Computed values

Within PBE0-D3(BJ)//ωB97X-D3(BJ), electron-impact production of Br⁺ from gaseous SnBr with neutral Sn and 2 free electrons in the final state (remark: not checked against measurements; an atom's spin-orbit lowering may be too small) is found to have a thermochemical threshold at 0 K of 15.15 eV.
electron-impact production of Cl⁺ from gaseous AuCl with neutral Au and 2 free electrons in the final state was studied in r2SCAN-D4//ωB97X-D3(BJ) (remark: not checked against measurements), where its thermochemical threshold at 0 K equals 16.08 eV.
Within r2SCAN-D4//ωB97X-D3(BJ), the gas-phase DI channel e⁻ + FeOBr → 2e⁻ + FeBr⁺ + O (remark: not checked against measurements) is found to have a thermochemical threshold at 0 K of 12.94 eV.
the gas-phase dissociative electron attachment e⁻ + MgH(iPr) → Mg(iPr)⁻ + H was studied in ωB97M-V//ωB97X-D3(BJ) (remark: not checked against measurements), where its thermochemical threshold at 0 K equals 2.05 eV.
the electron-induced loss of a singly charged fluorine cation from gas-phase SiF(NH3) leaving neutral Si(NH3) and 2 free electrons was studied in ωB97M-V//ωB97X-D3(BJ) (remark: not checked against measurements), where its thermochemical threshold at 0 K equals 23.40 eV.
Within r2SCAN-D4//ωB97X-D3(BJ), the electron-induced loss of a singly charged iodine cation from gas-phase SiClBrI leaving neutral SiClBr and 2 free electrons (remark: not checked against measurements) is found to have a thermochemical threshold at 0 K of 12.10 eV.
Within B2GP-PLYP-D3(BJ)//ωB97X-D3(BJ), the gas-phase dissociative ionization e⁻ + GeFI3 → GeI3 + F⁺ + 2 e⁻ (remark: not checked against measurements) is found to have a thermochemical threshold at 0 K of 22.12 eV.
the electron-induced loss of a singly charged fluorine cation from gas-phase TiFCl3 leaving neutral TiCl3 and 2 free electrons was studied in ωB97M-V//ωB97X-D3(BJ) (remark: not checked against measurements), where its thermochemical threshold at 0 K equals 22.69 eV.
Within PBE0-D3(BJ)//ωB97X-D3(BJ), the gas-phase electron-impact dissociative ionization Ir(SiH3) + e⁻ → Ir⁺ + SiH3 + 2e⁻ (remark: not checked against measurements; a ground state's spin is unsure) is found to have a thermochemical threshold at 0 K of 11.88 eV.
Within CCSD(T)//ωB97X-D3(BJ), the gas-phase dissociative ionization e⁻ + ZnEt(NH2) → ZnEt + NH2⁺ + 2 e⁻ (remark: not checked against measurements) is found to have a thermochemical threshold at 0 K of 14.81 eV.
the gas-phase DI channel e⁻ + GeH3Br → 2e⁻ + GeH3⁺ + Br was studied in B2GP-PLYP-D3(BJ)//ωB97X-D3(BJ) (remark: not checked against measurements), where its thermochemical threshold at 0 K equals 11.40 eV.
Within B2GP-PLYP-D3(BJ)//ωB97X-D3(BJ), the gas-phase dissociative ionization e⁻ + Ru(EtCp)Et(CO)2 → RuEt(CO)2⁺ + EtCp + 2 e⁻ (remark: not checked against measurements) is found to have a thermochemical threshold at 0 K of 11.18 eV.